Computed values

formula  system  theory  remark  reduction in lattice thermal conductivity at 300 K [%]  defect-induced thermal resistivity at 300 K [m K/kW]
β-SiC  Se substitutional on C, 1E20 defects/cc, defect charge +2, free-carrier scattering off  PBEsol (partly with r²SCAN force constants) + T-matrix and Boltzmann transport  the same calculation in r2SCAN missed its lab check on dopants that give free carriers; the defect's scattering is probably a little low; may not be converged in the phonon mesh  60  3.2